| Compound | Case | Functional | Remark | log10 of the equilibrium fractional coverage by the intact molecule at 250 °C, ignoring reactions |
|---|---|---|---|---|
| w-CoO(0001) with a bridging OH density of 5.7 × 10¹⁴ cm⁻² (Co native oxide model) | tetrakis(dimethylamido)hafnium adsorbed on a full inhibitor layer of (dimethylamino)trimethylsilane (bound by SiMe3(NMe2) + H* → SiC3H9* + C2H7N; 2.8 per nm²), 1.40 nm² cell, gas at 10 Pa | transition-state theory on optB88-vdW//r2SCAN+rVV10 | not checked against measurements; this method nearly closes the oxide's gap; with estimated vibrations | -8.5 |